First-principles data

r2SCAN gives Sr2CrTaO6 (P4/mcc) (remark: not the ground state) a calculated band gap of 1.5 eV. r2SCAN gives In5AlP5As (P3m1) (on the lattice of Ga5AlP5As) a hole mass (harmonic mean over directions) of 0.301 m_e.